Calculated properties

Crystal; Space group; System; Functional; Remark; Result
first intermediate in the aqueous cleavage of the Si-O bond of SiF3-OSiH3 (a cluster model of SiO2) by HF with acetic acid; -; "3 further explicit waters, etchant at 1 mol/L, its parts already together, associative path; at this point: adduct"; ωB97M-V/SMD//B3LYP-D4; -; "Wiberg bond index of the Si–O bond to the leaving group 0.70; net atomic charge of the silicon centre from intrinsic atomic orbitals 2.04 e; charge of the departing O atom in the intrinsic atomic orbital basis -1.02 e"
gas-phase reaction AlH2F → AlH + HF; -; -; transition-state theory on ωB97M(2)//PBE0-D3(BJ) with Lindemann falloff; the same calculation in ωB97M-V missed its lab check on main-group rates; log10 k (s⁻¹) at 300 °C in 100 Pa N2 -18.8
the gas-phase dissociative ionization e⁻ + GaMe3(OMe2) → GaMe2(OMe2)⁺ + CH3 + 2 e⁻; -; -; r2SCAN-D4//ωB97X-D3(BJ); not checked against measurements; thermodynamic energy threshold E_thr at 0 K 8.02 eV
normal spinel MgAl2O4; -; substitutional carbon impurity at the aluminum site; DFT-HSE06; this method missed its lab check on levels; "no-phonon line energy for hole trapping by the defect in charge state 0 4.31 eV; lattice reorganization energy λ (h⁺ capture, initial q = 0) 2.35 eV; average phonon energy for hole capture in charge state 0 85 meV; lower bound on the electron–phonon coupling strength (Huang–Rhys S) for hole capture at defect charge 0 27.5; classical barrier ΔE_b for non-radiative hole capture in the 0 charge state 0.41 eV; PL peak position for radiative hole capture by the 0 charge state 1.96 eV"
free-standing HfO2 slab (parent phase: tetragonal P42/nmc, orientation: (100), cation layers: 8); -; indexing cell 3.6 × 3.6 × 5.2 Å, biaxial strain: -1.5%, adsorbates: none; one-shot HSE06 on r2SCAN+rVV10 orbitals and geometries; "not checked against measurements; the film left that phase as it relaxed, and what it became depends on the search"; "(E_slab − N·E_bulk)/(2A), with E_bulk at the same strain as the slab 1.176 J/m²; ΔE vs. unstrained bulk m-phase (P21/c) 501.1 meV per cation"
reaction Ir(C2H4)(Cp)* → Ir(Cp)* + C2H4* on Ir(111); -; -; optB88-vdW//rev-vdW-DF2; "the same calculation in rev-vdW-DF2 missed its lab check; the barrier may be far too high, as the path may not begin at the reactant's lowest pose"; forward activation barrier from the adsorbed reactant 0.99 eV
amorphous Si3N4 surface with 4.3 NH2 nm⁻² and 4.3 NH nm⁻²; -; "reaction [C2H3O2]* + MoOF4 → F* + [C2H3O2]MoOF3 at a full inhibitor layer of acetic acid (bound by AcOH + NH2* → C2H3O2* + NH3; 4.3 per nm²), less one molecule per cell,, surface cell area 1.16 nm²"; r2SCAN+rVV10; "not checked against measurements; its edge-sharing tetrahedra may be unusually reactive; one patch of a glass that a learned potential made; the slab has a lower form"; "ΔE_rxn (separated reactants → adsorbed products) -1.16 eV; reaction energy from the separated reactants to the separated products -0.36 eV"
gaseous CuCp(thf); -; name: (cyclopentadienyl)(tetrahydrofuran)copper; PBE0-D3(BJ)//ωB97X-D3(BJ); "not checked against measurements; the ion is at best metastable"; vertical detachment energy of the anion (weakly bound fragments) 1.40 eV
4H-SiC; P63mc; Fe on C's site, on the 2a site with 4 Si neighbours at a mean 1.89 Å; DFT-HSE06; -; "nearest-neighbour Fe–Si distance, charge state 0 2.05 Å; displacement of Fe from the lattice site in charge state 0 1.12 Å; nearest-neighbour Fe–C distance, charge state -2 2.06 Å; displacement of Fe from the lattice site in charge state -2 1.71 Å"
amorphous In-Ga-Zn oxide (In:Ga:Zn = 1:1:4); -; "Zn atom (bonded to 5 O; 3.07 Å from the defect) at an O vacancy (charge +2; the missing O was bonded to 1 In and 3 Zn; nearest metals Zn at 2.4 Å, Zn at 2.4 Å, Zn at 2.4 Å, In at 2.6 Å and Zn at 3.1 Å)"; HSE06 on r2SCAN geometries; "such values missed their lab check; a learned potential made the glass; includes a lasting rearrangement of the glass"; C_Q (e²qQ/h) of ⁶⁷Zn 23.3 MHz
AlCl on an otherwise clean Cu(111) surface; -; intact molecule, surface coverage 1.14 nm^-2; RPBE; -; closest bonding distance of adsorbate Al to surface Cu 2.44 Å
ZB InP; -; indium vacancy, charge -1, spin 1, about C2v symmetry, nucleus: P with 3 In at 2.52 to 2.53 Å, 3.99 Å from the atom with the most spin, mean of 2 alike; DFT-HSE06; "a lower, rearranged state exists; the ground state is unsure; the isotropic part lacks core polarization"; "A_iso(³¹P) 64.9 MHz; axial hyperfine parameter b of phosphorus-31 (with A∥ = a + 2b) 6.68 MHz"